Computed values

According to r2SCAN+rVV10, a top Mg atom (originally bonded to 5 F) carrying 2 NH2 (the surface has 2 F fewer) on MgF2(110) (1.58 nm² cell) (remark: a state may be metastable) has a Bader net atomic charge (NAC) of Mg of 1.77 e, a total Bader charge on the ligands of -1.67 e, a Mg atom outward displacement of 0.20 Å, a d_min(Mg–surface) of 1.99 Å and a number of bonds anchoring the magnesium atom to the surface that remain of 4.